At the HSE level, Sn on Si's site next to a vacancy of Si in diamond cubic Si in Fd-3m (charge -1, spin 1/2, about C2h symmetry, nucleus: Si with 4 Si at 2.35 to 2.36 Å, 3.89 Å from the atom with the most spin, mean of 4 alike) (remark: sensitive to the k-mesh; the isotropic part lacks core polarization) shows a principal ²⁹Si hyperfine value (smallest in size) of -6.72 MHz, a principal ²⁹Si hyperfine value (middle in size) of -7.03 MHz and a principal ²⁹Si hyperfine value (largest in size) of -13.6 MHz.

At the HSE level, P on C's site next to interstitial H in 4H-SiC in P63mc (4H polytype, charge +1, spin 1/2, on the hexagonal site of C, about Cs symmetry, nucleus: Si with 3 C at 1.85 to 1.86 Å and 1 P at 2.18 Å, 3.88 Å from the atom with the most spin) (remark: this charge is never the stable one; the isotropic part lacks core polarization) shows a principal ²⁹Si hyperfine value (smallest in size) of -57.8 MHz, a principal ²⁹Si hyperfine value (middle in size) of -58.3 MHz and a principal ²⁹Si hyperfine value (largest in size) of -110 MHz.

According to HSE, the Vac_N-C_N complex in beta-trisilicon tetranitride (charge +1, spin 1/2, on the N site with 3 Si at a mean 1.74 Å and the N site with 3 Si at a mean 1.74 Å, about C1 symmetry, nucleus: Si with 3 N at 1.73 to 1.75 Å and 1 C at 1.85 Å, 1.85 Å from the atom with the most spin) (remark: this charge is never the stable one; the isotropic part lacks core polarization) has a principal ²⁹Si hyperfine value (smallest in size) of 33.7 MHz, a principal ²⁹Si hyperfine value (middle in size) of 35.8 MHz and a principal ²⁹Si hyperfine value (largest in size) of 37.4 MHz.